First-principles data

Compound; Space group; Functional; ε∞ (r2SCAN)
tetragonal bismuthyl iodide; -; r2SCAN; 6.86
NaBiO2; C2/c; r2SCAN; 4.92
Cs2Mg2(SO4)3; P63; r2SCAN; 2.48
Tl2CdCl4; C2/c; r2SCAN; 3.94
BeCs₂GeO₄; F-43m, #216; r2SCAN; 3.32
tribarium diarsenate; R-3m, #166; r2SCAN; 3.29
CdLiCsS₂; I-4m2, #119; r2SCAN; 4.25
scandium oxide fluoride; Pbca, #61; r2SCAN; 3.51
α-NaFeO2-type HfSrN₂; R-3m, #166; r2SCAN; 8.57
K2Si4O9; P63/m; r2SCAN; 2.61
Li2WO4; Fd-3m; r2SCAN; 3.19
spinel CdGa2O4; Fd-3m; r2SCAN; 4.11
LiCu3TiSe4; P-43m; r2SCAN; 7.00
ordered Mg₀.₅Zn₀.₅O; R-3m, #166; r2SCAN; 3.69
SnGeO₃; R-3, #148; r2SCAN; 4.50
ThAl₂CaO₆; R32, #155; r2SCAN; 4.10
CsBi2F7; C2/c; r2SCAN; 2.78
ZnCu₂SiO₄; C2/c, #15; r2SCAN; 5.48
scandium oxide chloride; R-3m, #166; r2SCAN; 3.71
Hg₂GeO₄; Fddd, #70; r2SCAN; 4.77
Ba₂SiSe₄; P2₁/m, #11; r2SCAN; 5.18
TiTl₂F₆; P-3m1, #164; r2SCAN; 3.11
TlPb2Br4Cl3; C2/m; r2SCAN; 4.95
Rb2Al2As2O7; R-3m; r2SCAN; 2.71
orthorhombic SiS2; Ibam; r2SCAN; 3.57
Pb₂TlCl₄F₃; C2/m, #12; r2SCAN; 3.39
CdCs₂O₂; I4/mmm, #139; r2SCAN; 3.25
CaSi2B2O8; Pnma; r2SCAN; 2.70
cesium hexafluoroaurate(V); F-43m, #216; r2SCAN; 1.93
lucabindiite (KAs₄O₆Cl); -; r2SCAN; 3.55